Computed values

[r2SCAN+rVV10//rev-vdW-DF2] surface reaction CH3CH(CH3)OH(ads) → CH3CH(CH3)O(ads) + H(ads) on Rh(111) precovered with 1.9 ethylcyclopentadienyl groups per nm², 1.57 nm² cell (remark: the same calculation in rev-vdW-DF2 missed its lab check on clean surfaces' barriers; the slab's lower magnetic state isn't used): forward activation barrier from the adsorbed reactant = 0.65 eV
[RPBE//rev-vdW-DF2] reaction Ru(dmbd)(CO)3* → Ru(dmbd)(CO)2* + CO* on Al-terminated RuAl(100) precovered with 14.9 Al per nm², 1.61 nm² cell, dmbd: 2,3-dimethylbutadiene (remark: the surface itself rearranges; an adsorbed state may be short-lived; the saddle has no imaginary mode on a rigid slab; the layer is metastable; the saddle is mainly another motion than the bond's breaking; the reactant is unbound in this method, so this means little): forward activation barrier from the adsorbed reactant = 0.54 eV
[r2SCAN+rVV10//rev-vdW-DF2] the reaction CHCCHCHC* → CHCHC* + CHC* on Ir(100) (remark: the same calculation in rev-vdW-DF2 missed its lab check): forward activation barrier from the adsorbed reactant = 1.80 eV
[RPBE//rev-vdW-DF2] surface step Ru(p-cymene)(1,3-chd)* → Ru(cyclo[C(CH(CH3)2)CHCHC(CH2)CHCH])(1,3-chd)* + H* on CO-precovered Ru(0001) (5.7 CO nm⁻²), 1.59 nm² cell, chd: 1,3-cyclohexadiene, cymene: p-cymene (remark: the reactant is unbound in this method, so this means little): forward activation barrier from the adsorbed reactant = 0.81 eV
[r2SCAN+rVV10//rev-vdW-DF2] reaction Mo(cyclo[CCHCHCHCH])* → Mo* + cyclo[CCHCHCHCH]* on Si-terminated hexagonal MoSi2(10-11) (remark: the same calculation in rev-vdW-DF2 missed its lab check; DFT didn't follow the whole path): forward activation barrier from the adsorbed reactant = 2.28 eV
[r2SCAN+rVV10//rev-vdW-DF2] COH* → OH* + C* step on the Si-terminated (210) surface of HfSi (axes b < c < a) (remark: the same calculation in rev-vdW-DF2 missed its lab check): forward activation barrier from the adsorbed reactant = 0.71 eV
[r2SCAN+rVV10//rev-vdW-DF2] the reaction Si2H6* → SiH3SiH2* + H* on Si-terminated C54-TiSi2(111) precovered with 10.3 CH3 per nm², 1.36 nm² cell (remark: the same calculation in rev-vdW-DF2 missed its lab check on clean surfaces' barriers; the surface itself rearranges; the layer rearranges into a lower form than its reference; an adsorbed state may be short-lived; the layer has a lower arrangement that the search missed; counts from the reactant's rearranged layer; may include a further rebuilding of the surface; the barrier may be too low, as DFT didn't follow the whole path): forward activation barrier from the adsorbed reactant = 2.52 eV
[r2SCAN+rVV10//rev-vdW-DF2] MoO2I2* → MoO2I* + I* on Mo(321) precovered with 5.4 Al/nm², 1.11 nm² cell (remark: the same calculation in rev-vdW-DF2 missed its lab check on clean surfaces' barriers; it may split as it lands): forward activation barrier from the adsorbed reactant = 0.25 eV
[RPBE//rev-vdW-DF2] reaction AlH3(N(CH3)3)* → AlH3* + N(CH3)3* on Al-terminated D023-ZrAl3(110): forward activation barrier from the adsorbed reactant = 0.58 eV, transition-state energy relative to the gas-phase reactant = -0.32 eV
[optB88-vdW//rev-vdW-DF2] MoOCl4* → MoOCl3* + Cl* on I-precovered, Si-terminated Mo3Si(110) (5.2 I/nm²), 1.35 nm² cell (remark: the same calculation in rev-vdW-DF2 missed its lab check on clean surfaces' barriers; only an estimate, as no saddle converged): forward activation barrier from the adsorbed reactant = 0.52 eV
[rev-vdW-DF2] reaction Ni(CH2CHCH2)(Cp)* → Ni(Cp)* + CH2CHCH2* on Ni-terminated δ-Ni2Si(100) (axes b < a < c) precovered with 5.7 CH3 per nm², 1.05 nm² cell (remark: this method missed its lab check on clean surfaces' barriers; the layer rearranges into a higher form than its reference, and a lower one may exist): forward activation barrier from the adsorbed reactant = 1.31 eV, transition-state energy relative to the gas-phase reactant = 0.67 eV